First-principles data

HSE06@PBE run on Na2TaNbO6 in R3 finished: theoretical band gap = 4.49 eV
rev-vdW-DF2 run on Sc2Ge2S5 in P-3m1 finished: theoretical band gap = 0.94 eV